{"formula": "Cu₄InTb", "sg": "F-43m, cubic", "case": "(111) surface, top layer 3 Cu, then Tb", "xc": "r²SCAN", "electron work function [eV]": 4.9}
{"formula": "α-PbO2-type SnO2", "sg": "Pbcn", "case": "self-trapped hole", "xc": "r²SCAN", "energy gain of the trapped state over the delocalized state [eV]": 0.66, "level position above the VBM [eV]": 1.79, "lattice distortion energy [eV]": 1.13}
{"formula": "alpha-lead(IV) oxide", "sg": "Pbcn, orthorhombic", "case": "migration of the O vacancy, path: the easiest that leads in all three directions", "xc": "r²SCAN on a learned potential's paths", "migration energy for three-dimensional diffusion [eV]": 1.05}
{"formula": "elemental silicon (Si)", "case": "interstitial C paired with a substitutional N dopant", "xc": "r²SCAN", "complex binding energy (isolated defects minus complex) for N_Si⁺ + Cᵢ⁰ -> (N_Si–Cᵢ)⁺ [eV]": 3.19, "complex binding energy (isolated defects minus complex) for N_Si⁰ + Cᵢ⁰ -> (N_Si–Cᵢ)⁰ [eV]": 3.19, "complex binding energy (isolated defects minus complex) for N_Si⁻ + Cᵢ⁰ -> (N_Si–Cᵢ)⁻ [eV]": 3.16}
{"formula": "Mo0.65Pt0.35S2", "sg": "R3m", "case": "random alloy", "xc": "HSE06", "remark": "The cell didn't keep the structure that is given, since its atoms moved up to 1.4 Å from their sites, so its values are those of a distorted form", "theoretical E_gap [eV]": 0.6}
{"formula": "monoclinic zirconium oxide", "sg": "P2₁/c, monoclinic", "case": "Hf-on-Zr substitution paired with an Al-on-Zr substitution", "xc": "PBE0", "trap level Et − Ev (-/0) [eV]": 1.29}
{"formula": "4H-carborundum", "case": "P-on-C substitution paired with an As-on-Si substitution", "xc": "HSE06", "remark": "As_Si–P_C(+2) can rearrange into a lower defect", "complex binding energy (isolated defects minus complex) for Fermi energy at the valence band edge [eV]": -0.52, "complex binding energy (isolated defects minus complex) for Fermi energy at mid-gap [eV]": -0.52}
{"formula": "CaO₆Y₂Zr", "sg": "R3, rhombohedral", "case": "O vacancy, 9b (0.06, 0.67, 0.27)", "xc": "DD-RSH-CAM", "remark": "further charges may be stable", "trap level Et − Ev (+/2+) [eV]": 4.24, "trap depth Ec − Et (+/2+) [eV]": 3.34, "trap level Et − Ev (0/+) [eV]": 5.37, "trap depth Ec − Et (0/+) [eV]": 2.22, "trap level Et − Ev (-/0) [eV]": 6.78, "trap depth Ec − Et (-/0) [eV]": 0.80}